Computed values

Crystal & Symmetry & System & Method & Remark & Substitutional energy [eV] \\
\hline
Zr$_2$Ta$_3$Ge$_4$ & P2$_1$/c & Nb$_{Ta}$ defect (14-fold site), 1 in 12 & HSE & - & -0.26 \\
1T-hafnium disulfide & P$\bar{3}$m1 & Mn$_{Hf}$ defect, 1 in 9 & PET-OMat-S (machine-learned potential) & doubtful: it includes the strain energy of another functional's geometry & 3.52 \\
Sc2Rh5B2Ge & P4/mbm & Ta substituting for Sc, 1 in 8 & LDA & doubtful: it includes the strain energy of another functional's geometry & 1.86 \\
barium titanate (BaTiO$_3$) & C222$_1$ & Mg$_{Ba}$ defect (site 1 of 2), 1 in 6 & r²SCAN & - & 2.42 \\
Pd$_5$HgP & P4/mmm & Zn$_{Hg}$ defect, 1 in 4 & LDA & doubtful: it includes the strain energy of another functional's geometry & -0.37 \\
Hf4NbC2N3 & Cm & Cl substituting for C (site 1 of 2), 1 in 6 & BEEF-vdW & doubtful: it includes the strain energy of another functional's geometry & 3.32 \\
Al8P3As2Sb3 & Cm & Si substituting for As (site 1 of 2), 1 in 4 & r²SCAN & - & 2.03 \\
MgMnP & P4/nmm & Sn$_{Mg}$ defect, 1 in 8 & PET-OMat-S (machine-learned potential) & - & 1.59 \\
CuAlSSe & I2$_1$2$_1$2$_1$ & Sn$_{Al}$ defect, 1 in 8 & LDA & doubtful: it includes the strain energy of another functional's geometry & 2.59 \\
scandium oxyfluoride (ScOF) & Fddd & Ti$_{Sc}$ defect, 1 in 8 & vdW-DF-C09 & doubtful: it includes the strain energy of another functional's geometry & 2.47 \\
Ga$_3$Al$_2$BAs$_6$ & P1 & Ge$_{Al}$ defect (site 1 of 2), 1 in 4 & r²SCAN & - & 1.89 \\
LiF$_2$H & R$\bar{3}$m & O$_{F}$ defect, 1 in 16 & GGA-PBEsol & - & 4.08 \\
chi-WCo$_3$ & - & Zn$_{Co}$ defect, 1 in 18 & r²SCAN & doubtful: it includes the strain energy of another functional's geometry & 0.67 \\
Mg$_3$RhPd$_2$Ga$_3$ & P$\bar{6}$2m & Cu$_{Mg}$ defect, 1 in 9 & TM & doubtful: it includes the strain energy of another functional's geometry & 0.80 \\
Al$_2$C & P$\bar{3}$m1 & Pb$_{Al}$ defect, 1 in 18 & HSE & doubtful: it includes the strain energy of another functional's geometry & 2.93 \\
zircon-type ZrSiO$_4$ & - & Mg$_{Si}$ defect, 1 in 6 & WC & doubtful: it includes the strain energy of another functional's geometry & 7.11 \\